Crystal	Symmetry	Case	Theory	Remark	Result	measured
SrGe<sub>4</sub>O<sub>9</sub>	P321	-	HSE06	-	calculated VBM–CBM gap 5.2 eV	-
MgNi<sub>12</sub>Al<sub>3</sub>	P4/mmm	-	r²SCAN	-	magnetization M 0.3 μB/atom	-
K<sub>2</sub>MgS<sub>2</sub>	Ibam	-	r²SCAN	-	mass density 2.00 g/cm3; E<sub>hull</sub> (compound itself excluded from the hull) -35 meV per atom; atomization energy per atom 3.38 eV/atom	-
Sr2ScNbO6	P21/c	-	r2SCAN+rVV10	-	volume per atom 13 Å^3/atom	-
Pb<sub>3</sub>Zn<sub>3</sub>V<sub>2</sub>TeO<sub>14</sub>	P321	-	Meep, on r2SCAN+rVV10 with the gap of HSE06	-	WGP extinction ratio at 248 nm 10.9 dB; transmittance of the wire-grid polariser at a wavelength of 248 nm 67 %	-
In<sub>2</sub>Ti<sub>5</sub>N<sub>3</sub>	R-3m	-	isotropic Eliashberg theory in r2SCAN	-	isotropic Migdal–Eliashberg critical temperature 3.1 K	-
K<sub>2</sub>MgTe<sub>2</sub>	Ibam	-	r²SCAN	-	volume per atom 38 Å^3/atom	-
Ta3O7F	Cmmm	-	r²SCAN	-	volume per atom 14 Å^3/atom	-
AcPd<sub>2</sub>Ge<sub>2</sub>	C2/c	-	PBEsol	-	mass density 9.37 g/cm3; DOS at the Fermi level 0.55 per eV per atom	-
YAs<sub>5</sub>O<sub>14</sub>	Pnma	-	r²SCAN	-	mass density 3.98 g/cm3; E<sub>hull</sub> (compound itself excluded from the hull) 61 meV per atom; atomization energy per atom 4.48 eV/atom	-
Cd3InAlO6	R3m	-	r²SCAN	-	κ<sub>lat</sub> along the a axis at 300 K from the phonon Boltzmann equation in r2SCAN 8.84 W/m-K; b-axis lattice thermal conductivity at 300 K from the Boltzmann transport equation with r2SCAN 8.84 W/m-K; lattice contribution to the c-axis thermal conductivity at 300 K from Boltzmann transport theory at the r2SCAN level 2.39 W/m-K; MFP below which phonons contribute 50% of κ<sub>lat</sub> at 300 K (r²SCAN, BTE) 22.8 nm; r2SCAN-BTE orientationally averaged lattice thermal conductivity at 300 K in the isotopically pure limit 6.77 W/m-K; four-phonon (4ph) share of scattering among the phonons responsible for heat transport at 300 K from the Peierls–Boltzmann equation in r2SCAN 11.0 %	-
(0 1 2) Na<sub>3</sub>GaS<sub>3</sub> surface	P2<sub>1</sub>/c	-	r²SCAN	-	surface energy per unit area 0.3 J/m^2	-
Cu2MgGeSe4	I-42m	-	derived from AMSET without the carriers' screening of phonons (r2SCAN's bands fitted to HSE06's, with spin-orbit coupling), and from the phonons' Boltzmann equation (r2SCAN+rVV10)	-	figure of merit zT at 600 K and optimal electron doping, with κ<sub>l</sub> scaled from its 300 K value 0.2	-
Cu<sub>2</sub>ZnSiTeS<sub>3</sub>	Cm	-	r2SCAN's bands fitted to HSE06's (with spin-orbit coupling)	-	band gap used in the calculation (HSE06 with spin-orbit coupling) 1.84 eV	-
CsTlCaO<sub>3</sub>	Cmcm	-	r2SCAN0	-	volume per atom 18 Å^3/atom	-
HoIn<sub>3</sub>	Pm-3m	-	r²SCAN	-	electrical resistivity due to phonon scattering at 300 K in the direction of highest conductivity (r²SCAN plus any spin-orbit coupling correction) 12.75 micro-ohm cm	-
K2TiTeS2	Cmcm	(221) surface	r2SCAN+rVV10	-	surface energy per unit area 0.4 J/m^2	-
Cu<sub>2</sub>CdSiTe<sub>2</sub>Se<sub>2</sub>	C2	-	r2SCAN+rVV10	-	largest eigenvalue of κ<sub>lat</sub> (r2SCAN, phonon BTE, T = 300 K) 3.78 W/m-K	-
Cu<sub>2</sub>CdGeTe<sub>3</sub>S	Cm	-	r2SCAN+rVV10	-	largest eigenvalue of κ<sub>lat</sub> (r2SCAN, phonon BTE, T = 300 K) 4.25 W/m-K	-
YNi2Ge3	I4/mmm	-	r²SCAN	-	electrical resistivity of a square nanowire 8 nm wide at 300 K (r2SCAN, with any SOC correction) 38.9 micro-ohm cm; Drude relaxation time at 300 K (r2SCAN, with any spin-orbit correction) 8.3 fs; ρ<sub>ph</sub>(77 K) from Ziman's formula (r2SCAN, with any SOC correction) 5.25 micro-ohm cm; plasma energy ħω_p (r2SCAN) 4.35 eV; (1/ρ)(dρ/dT) of the phonon-limited resistivity at 300 K in r2SCAN with any SOC correction 0.358 % per K; ρ<sub>max</sub>/ρ<sub>min</sub> over directions (r2SCAN, SOC-corrected where applicable) 1.66	-
Tl3TaSe4	I-43m	-	r2SCAN+rVV10	-	volume per atom 30 Å^3/atom	-
(21-31) V<sub>6</sub>Mo surface	R-3	-	r²SCAN	-	electron work function 4.8 eV	-
(0001) LaMnSbO<sub>6</sub> surface	P312	-	r²SCAN	-	surface energy per unit area 1.4 J/m^2	-
GaAl7O12	R-3	-	r²SCAN	-	ion-clamped dielectric constant (r²SCAN) 3.16	-
B3 magnesium monoxide	-	-	r2SCAN, of the electrons alone, at long wavelengths	-	double refraction 0.000; refractive index 1.688	MgO (Fm-3m): refractive index = 1.736 (visible spectrum)
Sb<sub>4</sub>O<sub>5</sub>Br<sub>2</sub>	P2<sub>1</sub>/c	-	r2SCAN+rVV10	-	bulk modulus B<sub>0</sub> 37 GPa	-
indium orthovanadate-I	-	-	HSE06	-	calculated VBM–CBM gap 4.7 eV	-
Mg<sub>4</sub>Ag<sub>3</sub>	I4/mmm	-	r²SCAN	-	shear modulus 31 GPa; Young's modulus 80 GPa	-
K2AgTaTe4	Fddd	-	r2SCAN+rVV10	-	volume per atom 36 Å^3/atom	-
W4Mo5	I4/mmm	-	r²SCAN	-	magnetization M 0.0 μB/atom	-
MnO<sub>2</sub> (manganese(IV) oxide)	I4/m	-	Boltzmann equation in the hybrid HSE06	without scattering by spins	anisotropy factor κ<sub>lat</sub>(max)/κ<sub>lat</sub>(min) at T = 300 K from the BTE with the HSE06 hybrid functional 2.90; HSE06-BTE phonon thermal conductivity at 300 K, minimised over all directions 37.36 W/m-K; average κ<sub>L</sub> at 300 K (HSE06, BTE) 61.01 W/m-K; average lattice thermal conductivity at 300 K for a grain size of 50 nm (HSE06) 19.1 W/m-K	thermal conductivity = 0.65 W/(m K) (α, 300 K, n-type, hydrothermally synthesized sample)
BiSbTe3	P2/m	-	strained cells' stresses (r2SCAN+rVV10)	-	AMSET input longitudinal modulus 55 GPa	-